HSE06 defect energies in mass action gives WSe2, doped with 10^19.85 cm⁻³ As, grown at 600 °C with anion share 0.15 a log₁₀(p/cm⁻³) of 18.90 and a thermodynamic supersaturation of 0.375 eV.
r2SCAN gives AlSb, doped with 10^20.45 cm⁻³ Cd, grown at 700 °C with anion share 0.75 a log₁₀(p/cm⁻³) of 20.43, a log₁₀ solid solubility (cm⁻³) of 19.92 and a thermodynamic supersaturation of 0.256 eV.
DFT-r2SCAN predicts that W5Si3-type V5Si3 has an E_form of -0.62 eV atom⁻¹. When V5Si3 (I4/mcm) is measured, the formation enthalpy is -395 kJ/mol, or -0.512 eV/atom.
r2SCAN with independent particles and HSE06's gap, at 589 nm gives Li2MgGeO4 (Pmn21) (gap: HSE06, wavelength: 589, thickness: 500) an index of refraction at λ = 589 nm (if hν is below the direct bandgap) of 1.67 and an optical birefringence at λ = 589 nm (provided ħω is below the direct bandgap) of 0.007.
r2SCAN+rVV10 predicts that Ruddlesden-Popper Ba2SnO4 (I4/mmm) has a hydrogenic donor ionization energy ED of 28.38 meV, an orbit radius of a donor electron in the hydrogenic model of 15.4 Å and a static dielectric constant for point-charge screening of 16.3.
DFT-r2SCAN predicts that scheelite-type BaWO4 (I41/a) has an EST (electron) of 1.01 eV, an electron polaron level depth (E_CBM − ε_pol) of 2.49 eV and an E_CBM − E_level for an electron self-trapped on tungsten of 2.49 eV.
DFT-r2SCAN gives tetragonal NdRhSi (P4/nmm, no. 129) (remark: 4f moments left out) a magnetization M of 0.09 Bohr magnetons per atom.
DFT-r2SCAN gives H-phase Ti2AlC a magnetization M of 0.00 Bohr magnetons per atom.
DFT-HSE06 gives hexagonal ordered Rb0.5Na0.5O (P63/mmc, no. 194) a computed smallest valence-to-conduction band separation at the same k-point of 3.25 eV.
DFT-PBE gives hexagonal Gd3Sc3Pd2Ge (P-62m, no. 189) a max. atomic moment of 7.12 μ_B, a net magnetization of 1.30 T, an abs((N_↑ − N_↓)/(N_↑ + N_↓)) at EF of 9 % and a magnetic energy difference ΔE = E_other − EFM (lowest-energy other order) of 7 meV per magnetic atom.
DFT-r2SCAN predicts that monoclinic Cs2ZnO2 (P21/c, no. 14) has a crystal density of 4.95 g/cc, an energy relative to competing phases of 40 meV/atom and a crystal binding energy relative to isolated atoms of 3.10 eV atom⁻¹.
r2SCAN+U predicts that monoclinic MnV2O7 (C2, no. 5) has a magnetization M of 0.00 Bohr magnetons per atom.